Calculations on LaInGa (P63/mmc) with DFT (r2SCAN) yield an elastic shear modulus of 39 GPa and a Young modulus of 97 GPa.
Calculations on hexagonal Mg3Tm (P63/mmc, #194) with DFT (PBE) yield a volume of 24.6 Å^3/atom.
Calculations on layered α-lithium metaaluminate with hybrid DFT (HSE06) yield a theoretical minimum direct band gap of 8.61 eV.
Calculations on tetragonal Ag2CsF6 (I422, #97) with DFT (r2SCAN) yield a net spin moment of 0.00 μB/atom.
With r²SCAN+U, we obtain for rhombohedral Na3CrF6 (trisodium hexafluorochromate) (R3, #146) a formation energy of -3.07 eV per atom.
Calculations on cubic ZnCo2 (Fd-3m, #227) with DFT (PBE) yield a volume of 12.5 Å^3/atom.
Calculations on tetragonal MnLaPN (P4/nmm, #129) with DFT (r2SCAN) yield a net spin moment of 0.47 μB/atom.
Calculations on monoclinic Ru2AsP3 (Pm, #6) with DFT (r2SCAN) yield a net spin moment of 0.00 μB/atom.
With DFT (r2SCAN), we obtain for orthorhombic MnLuCsTe3 (Cmcm, #63) a maximum magnetic moment on an individual atom of 4.26 Bohr magnetons, a μ_0M_s of 0.00 T and a magnetic energy difference ΔE = E_other − EFM (lowest-energy other order) of -62 meV per magnetic atom.
Calculations on TlAuI2 (I4/mcm) with hybrid DFT (HSE06) yield a theoretical minimum direct band gap of 1.88 eV.
With r²SCAN+D4, we obtain for P4S16 (P-1) a theoretical minimum direct band gap of 2.60 eV.
Calculations on hexagonal ZrMg (P-6m2, #187) with DFT (r2SCAN) yield a volume of 22.3 Å^3/atom.
Calculations on monoclinic HfCCl (C2/m, #12) with r²SCAN+rVV10 yield a crystal density of 7.31 g/cc, an atomisation energy per atom of 6.49 eV per atom and an electronic DOS g(EF) of 0.244 per eV per atom.
With DFT (PBE), we obtain for BaMn2GeAs (P4/mmm) a net spin moment of 0.00 μB/atom.
Calculations on MgTiIrAl (F-43m) with hybrid DFT (HSE06) yield a theoretical minimum direct band gap of 1.82 eV.
With r²SCAN+rVV10, we obtain for trigonal Zr3Se2Br6 (P-3m1, #164) a volume of 27.8 Å^3/atom.
With DFT (r2SCAN), we obtain for monoclinic BaTeO3 (barium tellurite) (P21/m, #11) a net spin moment of 0.00 μB/atom.
With DFT (r2SCAN), we obtain for trigonal Al5MoBC3 (P3m1, #156) (spin polarization neglected) a volume of 11.8 Å^3/atom.
Calculations on trigonal MnAgRbF7 (P-31c, #163) with r²SCAN+U yield a volume of 13.8 Å^3/atom.
Calculations on orthorhombic NiO(OH) (nickel(III) oxyhydroxide) (Cmc21, #36) with hybrid DFT (HSE06) yield a volume of 8.2 Å^3/atom.
Calculations on rhombohedral MnLi2Br6 (R-3, #148) with r²SCAN+rVV10 yield a formation energy of -1.20 eV per atom.
With DFT (r2SCAN), we obtain for triclinic LiAs3Se5 (P-1, #2) a crystal density of 4.58 g/cc, an E_compound − E_competing phases of 48 meV/atom and an atomisation energy per atom of 2.85 eV per atom.
With DFT (r2SCAN), we obtain for CeOs3Al2 (P-3m1) a volume of 15.8 Å^3/atom.
With r²SCAN+rVV10, we obtain for K2ThCl6 (I4/m) a crystal density of 3.16 g/cc, an E_compound − E_competing phases of 25 meV/atom and an atomisation energy per atom of 4.23 eV per atom.
With r²SCAN+rVV10, we obtain for monoclinic MoMn2Cl7 (C2, #5) a volume of 23.2 Å^3/atom.
Calculations on Ra2BaUO6 (P1) with DFT (r2SCAN) yield a volume of 21.1 Å^3/atom.
With r²SCAN+U+rVV10, we obtain for hexagonal WAgF8 (P63mc, #186) a theoretical minimum direct band gap of 0.89 eV.
Calculations on rhombohedral V3Ba2Rb2F12 (R-3, #148) with r²SCAN+rVV10 (remark: the magnetic order is undecided) yield a maximum magnetic moment on an individual atom of 2.05 Bohr magnetons, a μ_0M_s of 0.12 T and a magnetic energy difference ΔE = E_other − EFM (lowest-energy other order) of -190 meV per magnetic atom.
With DFT (PBE), we obtain for tetragonal Ir4Os2Ta5Ge5 (I-4, #82) a formation energy of -0.38 eV per atom.
With DFT (r2SCAN), we obtain for rhombohedral Sn2Zr2Na3N5 (R3m, #160) a crystal density of 5.11 g/cc and an atomisation energy per atom of 4.63 eV per atom.
Calculations on EuRe2Si2 (I4/mmm) with DFT (r2SCAN) yield a maximum magnetic moment on an individual atom of 6.69 Bohr magnetons, a μ_0M_s of 0.88 T, a magnitude of the spin polarisation P at the Fermi energy of 26 % and a magnetic energy difference ΔE = E_other − EFM (lowest-energy other order) of 29 meV per magnetic atom.
With PBE force theorem, we obtain for rhombohedral CoGeO3 (cobalt metagermanate) (R-3, #148) (transition: Néel) a force-theorem Weiss temperature of 221 K, a magnon bandwidth from the magnetic force theorem of 109 meV and a spin-wave velocity c from force-theorem calculations of 6.7 km/s. Experimentally, CoGeO3 (monoclinic, C2/c) has a Curie-Weiss temperature of -14 K.